DFT results

Crystal  Space group  System  Theory  Remark  Result
RhSi  Pnma  freestanding [100]-oriented nanowire, 0.43 nm in diameter,, 6 atoms/cell, cell formula Rh₃Si₃, 300 K, I ∥ wire axis  PBEsol on rescaled r²SCAN geometries  not checked against measurements; partly reconstructed from the ideal cut  ballistic electrical conductance for a chemical potential shift of -0.2 eV 0.971 G₀; ballistic electrical conductance for a chemical potential shift of -0.1 eV 0.998 G₀; ballistic electrical conductance for a chemical potential shift of +0.1 eV 0.998 G₀; ballistic electrical conductance for a chemical potential shift of +0.2 eV 0.914 G₀
TaN  P6̄m2  freestanding [101̄0]-oriented nanowire, 0.46 nm in diameter,, 8 atoms/cell, cell formula Ta₄N₄, 300 K, I ∥ wire axis  PBEsol + non-self-consistent spin-orbit coupling on rescaled r²SCAN geometries  not checked against measurements; partly reconstructed from the ideal cut; gapped, so only thermal carriers conduct and the value is very unsure  ballistic conductance G_b 0.000 G₀; conductance per unit cross-section in the ballistic limit 0.000 ×10¹⁵ S/m²; bulk-normalized ballistic conductance per area 0.0007; conductivity relative to bulk at the same constant relaxation time 0.0002
Mo₃Si  Pm3̄n  freestanding [100]-oriented nanowire, 0.48 nm in diameter,, 6 atoms/cell, cell formula Mo₄Si₂, 300 K, I ∥ wire axis  PBEsol + non-self-consistent spin-orbit coupling on rescaled r²SCAN geometries  not checked against measurements  ballistic electrical conductance for a chemical potential shift of -0.2 eV 3.10 G₀; ballistic electrical conductance for a chemical potential shift of -0.1 eV 0.643 G₀; ballistic electrical conductance for a chemical potential shift of +0.1 eV 0.699 G₀; ballistic electrical conductance for a chemical potential shift of +0.2 eV 2.46 G₀
MoP  P6̄m2  freestanding [21̄1̄0]-oriented nanowire, 0.48 nm in diameter,, 4 atoms/cell, cell formula Mo₂P₂, 300 K, I ∥ wire axis  RPBE on rescaled r²SCAN geometries  not checked against measurements  ballistic electrical conductance for a chemical potential shift of -0.2 eV 1.32 G₀; ballistic electrical conductance for a chemical potential shift of -0.1 eV 2.62 G₀; ballistic electrical conductance for a chemical potential shift of +0.1 eV 2.00 G₀; ballistic electrical conductance for a chemical potential shift of +0.2 eV 2.00 G₀
CoSi  P2₁3  freestanding [111]-oriented nanowire, 0.75 nm in diameter,, 32 atoms/cell, cell formula Co₁₆Si₁₆, 300 K, I ∥ wire axis  r²SCAN  not checked against measurements; partly reconstructed from the ideal cut; a lower magnetic state may have been missed; magnetic here, unlike the bulk, perhaps spuriously; gapped, so only thermal carriers conduct and the value is very unsure  ballistic conductance G_b 0.237 G₀; conductance per unit cross-section in the ballistic limit 0.0414 ×10¹⁵ S/m²; bulk-normalized ballistic conductance per area 0.614; conductivity relative to bulk at the same constant relaxation time 0.512; majority-spin fraction of the ballistic conductance 91 %
Mo  Im-3m  free-standing 0.6 nm diameter [110] nanowire, 8 atoms per repeat, 300 K, current along the wire  PBEsol on rescaled r²SCAN geometries  not checked against measurements; functionals differ widely on its moments; the k-mesh may miscount a channel  ballistic electrical conductance for a chemical potential shift of -0.2 eV 3.90 G₀; ballistic electrical conductance for a chemical potential shift of -0.1 eV 4.06 G₀; ballistic electrical conductance for a chemical potential shift of +0.1 eV 2.83 G₀; ballistic electrical conductance for a chemical potential shift of +0.2 eV 1.56 G₀
TaP  I4₁md  freestanding [110]-oriented nanowire, 0.65 nm in diameter,, 10 atoms/cell, cell formula Ta₅P₅, 300 K, I ∥ wire axis  r²SCAN  not checked against measurements; partly reconstructed from the ideal cut  ballistic electrical conductance for a chemical potential shift of -0.2 eV 3.96 G₀; ballistic electrical conductance for a chemical potential shift of -0.1 eV 3.94 G₀; ballistic electrical conductance for a chemical potential shift of +0.1 eV 2.73 G₀; ballistic electrical conductance for a chemical potential shift of +0.2 eV 2.53 G₀
Al3Sc  Pm-3m  free-standing 0.95 nm diameter [110] nanowire, 24 atoms per repeat, as Al18Sc6, 300 K, current along the wire  r²SCAN  not checked against measurements  ballistic electrical conductance for a chemical potential shift of -0.2 eV 4.20 G₀; ballistic electrical conductance for a chemical potential shift of -0.1 eV 5.81 G₀; ballistic electrical conductance for a chemical potential shift of +0.1 eV 3.70 G₀; ballistic electrical conductance for a chemical potential shift of +0.2 eV 2.95 G₀
AlNi  Pm3̄m  freestanding [100]-oriented nanowire, 1.71 nm in diameter,, 56 atoms/cell, cell formula Al₂₈Ni₂₈, 300 K, I ∥ wire axis  r²SCAN  not checked against measurements  ballistic conductance G_b 24.1 G₀; conductance per unit cross-section in the ballistic limit 0.815 ×10¹⁵ S/m²; bulk-normalized ballistic conductance per area 0.825; conductivity relative to bulk at the same constant relaxation time 0.465
NbAs  I4₁md  freestanding [100]-oriented nanowire, 1.02 nm in diameter,, 16 atoms/cell, cell formula Nb₈As₈, 300 K, I ∥ wire axis  r²SCAN  not checked against measurements; partly reconstructed from the ideal cut; magnetic here, unlike the bulk, perhaps spuriously  ballistic conductance G_b 3.00 G₀; conductance per unit cross-section in the ballistic limit 0.284 ×10¹⁵ S/m²; bulk-normalized ballistic conductance per area 5.63; conductivity relative to bulk at the same constant relaxation time 2.99; majority-spin fraction of the ballistic conductance 59 %
TiSi  Pnma  free-standing 0.48 nm diameter [001] nanowire, 6 atoms per repeat, as Ti3Si3, 300 K, current along the wire  PBEsol on rescaled r²SCAN geometries  not checked against measurements; partly reconstructed from the ideal cut; functionals differ widely on its moments  ballistic electrical conductance for a chemical potential shift of -0.2 eV 2.20 G₀; ballistic electrical conductance for a chemical potential shift of -0.1 eV 2.03 G₀; ballistic electrical conductance for a chemical potential shift of +0.1 eV 1.99 G₀; ballistic electrical conductance for a chemical potential shift of +0.2 eV 1.98 G₀
Cu  Fm3̄m  freestanding [110]-oriented nanowire, 1.15 nm in diameter,, 23 atoms per unit cell, T = 300 K, transport along the wire axis  r²SCAN  not checked against measurements  ballistic electrical conductance for a chemical potential shift of -0.2 eV 15.7 G₀; ballistic electrical conductance for a chemical potential shift of -0.1 eV 14.3 G₀; ballistic electrical conductance for a chemical potential shift of +0.1 eV 16.1 G₀; ballistic electrical conductance for a chemical potential shift of +0.2 eV 15.2 G₀